Calculated properties

Calculations on 1/6[-1-12](111) slip in TiN [Fm-3m] with PBEsol on r2SCAN geometries (remark: not checked against measurements) yield an unstable stacking energy, atoms relaxed only perpendicular to the fault plane of 1680 mJ/m² and a GSFE at full slip (normal relaxation only) of 1047 mJ/m².
Calculations on 1/2[1-10](111) slip in CdTe [F-43m] (on the shuffle plane) with LDA on r2SCAN geometries (remark: not checked against measurements) yield an unstable stacking energy, atoms relaxed only perpendicular to the fault plane of 487 mJ/m².
Calculations on 1/3[-1-123](11-22) slip in Ti [P6_3/mmc] with LDA on r2SCAN geometries (remark: not checked against measurements) yield an unstable stacking energy, atoms relaxed only perpendicular to the fault plane of 1122 mJ/m².
With LDA on r2SCAN geometries, we obtain for slip by 1/3[2-1-10] on (0001) in SiC [P63mc] (in the shuffle set) (remark: not checked against measurements) a γus (normal and lateral relaxation) of 3690 mJ/m².
Calculations on 1/2[1-10](111) slip in ZnTe [F-43m] (shuffle set, n = 2×10²⁰ cm⁻³) with LDA on r2SCAN geometries (remark: not checked against measurements) yield a γus (normal and lateral relaxation) of 615 mJ/m².
With LDA on r2SCAN geometries, we obtain for slip by 1/3[1-100] on (0001) in Hf [P63/mmc] (under 2% tensile biaxial strain in the plane) (remark: not checked against measurements) an unstable stacking energy, atoms relaxed only perpendicular to the fault plane of 451 mJ/m² and a GSFE at full slip (normal relaxation only) of 358 mJ/m².
Calculations on slip by 1/6[11-2] on (111) in ZnSe [F-43m] (in the glide set, under 2% compressive biaxial strain in the plane) with LDA on r2SCAN geometries (remark: not checked against measurements) yield an unstable stacking energy, atoms relaxed only perpendicular to the fault plane of 884 mJ/m² and a GSFE at full slip (normal relaxation only) of 14.8 mJ/m².
With r2SCAN meta-GGA, we obtain for slip by 1/2[1-10] on (110) in NiSi2 [Fm-3m] (between atomic planes 1.90 Å apart) (remark: not checked against measurements) an unstable stacking energy, atoms relaxed only perpendicular to the fault plane of 1585 mJ/m², a normalised shear displacement at the peak of the γ-line, out-of-plane relaxation only of 0.5 and a peak restoring shear stress from the GSFE curve, normal-only relaxation of 15.85 GPa.
With LDA on r2SCAN geometries, we obtain for 1/6[11-2](111) slip in InAs [F-43m] (slip between the narrowly spaced planes (glide set), 3% out-of-plane compression, p–V-type work against that constant normal stress counted) (remark: not checked against measurements) an unstable stacking energy, atoms relaxed only perpendicular to the fault plane of 1210 mJ/m² and a GSFE at full slip (normal relaxation only) of 46.3 mJ/m².
With r2SCAN meta-GGA, we obtain for 1/2[1-10](111) slip in PbTe [Fm-3m] (remark: not checked against measurements; the crystal is soft or unstable, so it depends on the cell's height) a γus (normal and lateral relaxation) of 260 mJ/m² and a normalised shear displacement at the peak of the γ-line, relaxed laterally and along the normal of 0.6.
Calculations on 1/2[1-10](111) slip in GaP [F-43m] (shuffle-set slip, 2×10²⁰ valence-band holes per cubic centimeter) with r2SCAN meta-GGA (remark: not checked against measurements) yield a γus (normal and lateral relaxation) of 1463 mJ/m² and a normalised shear displacement at the peak of the γ-line, relaxed laterally and along the normal of 0.5.
With PBEsol on r2SCAN geometries, we obtain for 1/2[1-10](111) slip in BN [F-43m] (shuffle-set slip, εzz = +3% (z along the slip-plane normal), with the work term for the corresponding constant stress) (remark: not checked against measurements; the crystal is soft or unstable, so it depends on the cell's height) an unstable stacking energy, atoms relaxed only perpendicular to the fault plane of 6155 mJ/m².
With HSE06 on r2SCAN geometries, we obtain for 1/6[11-2](111) slip in ZnS [F-43m] (glide set, n = 2×10²⁰ cm⁻³) (remark: not checked against measurements) an unstable stacking energy, atoms relaxed only perpendicular to the fault plane of 765 mJ/m² and a GSFE at full slip (normal relaxation only) of 7.2 mJ/m².
With HSE06 on r2SCAN geometries, we obtain for 1/3[-1-123](11-22) slip in GaN [P6_3mc] (d = 1.02 Å between the atomic planes on either side of the cut) (remark: not checked against measurements) an unstable stacking energy, atoms relaxed only perpendicular to the fault plane of 3375 mJ/m².
Calculations on slip along [100] on the (001) plane of MoSi2 [I4/mmm] (d = 1.33 Å between the atomic planes on either side of the cut) with RPBE on r2SCAN geometries (remark: not checked against measurements) yield an unstable stacking energy, atoms relaxed only perpendicular to the fault plane of 2852 mJ/m².
With HSE06 on r2SCAN geometries, we obtain for 1/2[1-10](111) slip in AlSb [F-43m] (shuffle set, n = 10×10²⁰ cm⁻³) (remark: not checked against measurements) an unstable stacking energy, atoms relaxed only perpendicular to the fault plane of 717 mJ/m².
Calculations on 1/2[1-10](111) slip in Cu3Pt [Pm-3m] (d = 2.13 Å between the atomic planes on either side of the cut) with r2SCAN meta-GGA (remark: not checked against measurements) yield an unstable stacking energy, atoms relaxed only perpendicular to the fault plane of 616 mJ/m², a normalised shear displacement at the peak of the γ-line, out-of-plane relaxation only of 0.5, a peak restoring shear stress from the GSFE curve, normal-only relaxation of 7.54 GPa and a GSFE at full slip (normal relaxation only) of 80.5 mJ/m².
With LDA on r2SCAN geometries, we obtain for 1/2[1-10](110) slip in ZrN [Fm-3m] (3% out-of-plane compression, with work against the resulting constant stress counted in the energy) (remark: not checked against measurements) an unstable stacking energy, atoms relaxed only perpendicular to the fault plane of 2251 mJ/m².
With PBEsol on r2SCAN geometries, we obtain for 1/6[11-2](111) slip in Ni3Si [Pm-3m] (d = 2.00 Å between the atomic planes on either side of the cut) (remark: not checked against measurements; the energy rises all the way to the end) an unstable stacking energy, atoms relaxed only perpendicular to the fault plane of 693 mJ/m².
With r2SCAN meta-GGA, we obtain for 1/2[1-10](111) slip in Pt3Ti [Pm-3m] (d = 2.26 Å between the atomic planes on either side of the cut) (remark: not checked against measurements) a γus (normal and lateral relaxation) of 687 mJ/m² and a normalised shear displacement at the peak of the γ-line, relaxed laterally and along the normal of 0.66.
Calculations on slip by [001] on (110) in CuZn [Pm-3m] with LDA on r2SCAN geometries (remark: not checked against measurements) yield an unstable stacking energy, atoms relaxed only perpendicular to the fault plane of 1050 mJ/m².
Calculations on 1/3[-12-10](10-10) slip in ZnO [P6_3mc] (cut through the narrow interlayer gap, 0.93 Å wide) with LDA on r2SCAN geometries (remark: not checked against measurements) yield a γus (normal and lateral relaxation) of 1617 mJ/m².